Task: estimate the transition-state theory on HSE06-D3(BJ)//r2SCAN+rVV10 result for the reaction O-H* + HfCpCl3 → O-Hf(C5H5)Cl2* + HCl (HfCpCl3 = trichloro(cyclopentadienyl)hafnium) at a full inhibitor layer of (dimethylamino)trimethylsilane (bound by SiMe3(NMe2) + H* → SiC3H9* + C2H7N; 2.5 per nm²) on amorphous HfO2 surface bearing 6.7 OH groups per nm² (1.19 nm² supercell, gas pressure 10 Pa) (remark: not checked against measurements; from a constrained structure, not a true saddle; one patch of a glass that a learned potential made; with estimated vibrations).
Answer: log₁₀ of the net reaction rate per surface site (s⁻¹) at 150 °C, side reactions ignored -11.0, log₁₀ of the net reaction rate per surface site (s⁻¹) at 250 °C, side reactions ignored -9.5 and log₁₀ of the net reaction rate per surface site (s⁻¹) at 350 °C, side reactions ignored -8.4

Q: What does PBEsol on r2SCAN+rVV10 geometries give for Mg substituting for Al paired with O substituting for N at the 180° domain wall on (10-10) in wurtzite AlN (zigzag IDB*, q = 0, defect sites (0.333, 0.667, 0) and (-0.333, 0.333, 0) in the nonpolar parent cell, 1 defect per 93 Å²) (remark: not checked against measurements)?
A: The trapping energy of the defect at the domain wall, positive if attractive is 0.203 eV and the magnitude of the defect energy difference between the two domains is 0.000 eV.

Q: What does ωB97M-V//ωB97X-D3(BJ) give for gaseous MoCp(OH) (name: (cyclopentadienyl)(hydroxo)molybdenum)?
A: The positive-ion energy change on relaxing from the neutral's geometry is -0.22 eV and the energy change on structural relaxation of the anion after vertical electron attachment is -0.02 eV.

Task: estimate the LAK on r2SCAN geometries result for an O atom (bonded to 1 In, 1 Ga and 1 Zn; 2.85 Å from the defect) at an O vacancy holding one H (charge +1; as H on metal; the missing O was bonded to 1 In, 1 Ga and 1 Zn; nearest metals Ga at 1.6 Å, Zn at 2.1 Å, In at 2.5 Å, Zn at 3.0 Å and In at 3.6 Å) in reduced-density amorphous InGaZnO4 (ρ = 5.24 g cm⁻³) (remark: such values missed their lab check; a learned potential made the glass).
Answer: ¹⁷O C_Q 4.98 MHz

Task: estimate the r2SCAN + a Boltzmann size-effect model result for MnP-type palladium monosilicide (space group Pnma, No. 62) ((111) single crystal, transport along [1-10], fully diffuse surface scattering (p = 0)) (remark: not checked against measurements; its bulk resistivity comes from a calculation that missed its lab check).
Answer: electrical resistivity at T = 295 K for a square cross-section interconnect line with 5 nm width 35.9 μΩ-cm, electrical resistivity at T = 295 K for a square cross-section interconnect line with 10 nm width 24.2 μΩ-cm and electrical resistivity at T = 295 K for a square cross-section interconnect line with 20 nm width 18.5 μΩ-cm

Q: What does binary-encounter-Bethe (BEB) theory on Hartree-Fock orbitals with an ωB97M-V threshold give for gaseous GeH2Cl2 (name: dichlorogermane) (remark: not checked against measurements)?
A: The total electron-impact ionization cross section at 100 eV is 9.47 Å², the total electron-impact ionization cross section at 200 eV is 7.22 Å², the total electron-impact ionization cross section at 500 eV is 4.09 Å² and the total electron-impact ionization cross section at 1000 eV is 2.44 Å².

Task: estimate the r2SCAN on r2SCAN+rVV10 geometries result for a surface Mo atom (bonded to H and 10 Mo, and to 2 C of the adsorbate; 0.1 Å above the adsorbate-free surface's top heavy atom) beside intact adsorbed butanal on bare Mo(110) (coverage 0.89 per nm²).
Answer: Mo Bader charge (ground state) 0.22 e and Q_Bader of Mo (final state, incl. core-hole charge) -0.22 e

Task: estimate the r2SCAN ΔSCF on r2SCAN+rVV10 geometries result for an N atom (in FN; bonded to F, and to 2 Si of the surface) of reacted NF3 (split into FN (on Si) and 2 × F (on Si)) on H-terminated Si(100)-(2×1) (one H per dimer atom) (0.85 nm⁻² coverage) (remark: not checked against measurements; other products may be lower; less sure, as electrons probably drifted into a level that the hole pulls down).
Answer: ΔEB(N 1s) relative to N bound to 3 F in NF3(g) -10.47 eV and core-hole screening part of the N 1s CLS relative to N coordinated to 3 F in an isolated NF3 molecule -4.12 eV

Q: What does rev-vdW-DF2 give for SiF-covered Ru/Si-terminated RuSi(110) in the CsCl structure (lateral cell area: 0.97 nm²) (remark: the surface itself rearranges; at best metastable in rev-vdW-DF2)?
A: The work function Φ at 14.4 nm⁻² is 6.67 eV and the mean atoms-in-molecules (Bader) net charge per adsorbate at 14.4 per square nanometre is 0.23 e.

Task: estimate the PBE0-D3(BJ)//ωB97X-D3(BJ) result for the electron-induced heterolysis SiF3(SH) → SiF3⁺ + SH⁻ in the gas phase (remark: not checked against measurements).
Answer: thermodynamic energy threshold E_thr at 0 K 11.08 eV

Q: What does r2SCAN ΔSCF on r2SCAN+rVV10 geometries give for a W atom (bonded to 5 Cl, and to Al of the surface) of intact adsorbed WCl5 on bare RuAl(110) (coverage 1.00 per nm²) (remark: not checked against measurements; at best metastable, as a reacted form is lower; about the mean of a spin-split line; less sure for a transition metal in a compound)?
A: The initial-state (IS) shift of the W 4f7/2 core-electron binding energy from that of W attached to 6 F in gaseous WF6, corrected by adding the adsorbate-free surface's work function is -4.53 eV.

Q: What does r2SCAN + T-matrix and Boltzmann transport give for a substitutional Ge impurity at the In site (GeIn) in zinc-blende indium(III) arsenide (space group F-43m, No. 216) (q = +1, no scattering by free electrons or holes) (remark: this method missed its lab check on dopants that give free carriers; the defect's scattering is probably a little low; the host's gap nearly or wholly closes in this functional)?
A: The critical defect density nc for a 10% loss of lattice thermal conductivity (LTC) at room temperature is 3.3e+19 cm^-3 and the critical defect density nc for a 50% loss of lattice thermal conductivity (LTC) at room temperature is 6.6e+20 cm^-3.